When Pd6GaSb2 [P-62m] is calculated with r2SCAN, the number of electrons in occupied 4d states per Pd atom is 9.4, the occupied Pd 4d band centre relative to E_F is -3.27 eV, the number of electrons in occupied 4s states per Ga atom is 1.2, the occupied Ga 4s band centre relative to E_F is -7.22 eV, the number of electrons in occupied 4p states per Ga atom is 2.1 and the occupied Ga 4p band centre relative to E_F is -3.92 eV. We ran r2SCAN on TiPtGa [P6_3/mmc] and found that its number of electrons in occupied 4p states per Ga atom is 2.5 and its occupied Ga 4p band centre relative to E_F is -3.73 eV.